orthorhombic GdY3V4O16 (C222) by r²SCAN -> electron mass (along a) 1.0 m_e, electron mass (along b) 1.4 m_e, electron mass (along c) 1.4 m_e
orthorhombic SrYAgS3 (Pnma) by r²SCAN -> electron mass (along b) 0.46 m_e, electron mass (along c) 1.1 m_e, electron mass (along a) 1.3 m_e
orthorhombic LiSrLaO3 (Pnma) by r²SCAN -> electron mass (along b) 0.90 m_e, electron mass (along c) 1.4 m_e, electron mass (along a) 1.7 m_e
HfO2 (C2/m) by r²SCAN -> electron mass (at 5° from [101]) 0.86 m_e, electron mass (along b) 1.5 m_e, electron mass (along [10−1]) 1.9 m_e
monoclinic C12H16N3O2 (C2/c) by r²SCAN+rVV10 -> electron mass (at 8° from the normal to the bc plane) 14 m_e, electron mass (along b) 16 m_e, electron mass (at 8° from c) 36 m_e
trigonal RbNaCdSe2 (P3m1) by r²SCAN+rVV10 -> electron mass (in the ab plane) 0.17 m_e, electron mass (along c) 0.29 m_e
Mn2ZrO6 (C2/m) by r²SCAN+U -> electron mass (along b) 0.41 m_e, electron mass (at 8° from [10−1]) 1.2 m_e, electron mass (at 15° from [101]) 16 m_e
triclinic C7H8CuIN2O (P-1) by r²SCAN+rVV10 -> electron mass (at 2° from [101]) 1.3 m_e, electron mass (at 10° from [10−1]) 11 m_e, electron mass (at 5° from the normal to the ac plane) 17 m_e
trigonal AcScNpO6 (P-31c) by r²SCAN -> electron mass (in the ab plane) 26 m_e, electron mass (along c) 40 m_e
monoclinic Cs3RhCl6 (C2/m) by r²SCAN+rVV10 -> electron mass (at 16° from the normal to the bc plane) 1.3 m_e, electron mass (at 16° from c) 2.2 m_e, electron mass (along b) 2.2 m_e
monoclinic La3NSe3 (C2/m) by r²SCAN+rVV10 -> electron mass (at 19° from c) 1.3 m_e, electron mass (along b) 1.6 m_e, electron mass (at 19° from the normal to the bc plane) 1.7 m_e
TiRhSn (Cm) by r²SCAN -> electron mass (along b) 2.6 m_e, electron mass (at 3° from [10−1]) 2.8 m_e, electron mass (at 5° from [101]) 5.0 m_e
rhombohedral Sm2H4S (R-3m) by r²SCAN -> electron mass (in the ab plane) 0.57 m_e, electron mass (along c) 0.43 m_e
orthorhombic NaSnBr3 (Cmc2_1) by r²SCAN+rVV10 -> electron mass (along a) 0.32 m_e, electron mass (along c) 0.93 m_e, electron mass (along b) 6.4 m_e
tetragonal Ra3In2O5Br2 (I4/mmm) by r²SCAN -> electron mass (in the ab plane) 0.23 m_e, electron mass (along c) 0.44 m_e
C26H42Cl4N4O (P1) by r²SCAN+rVV10 -> electron mass (at 2° from c) 20 m_e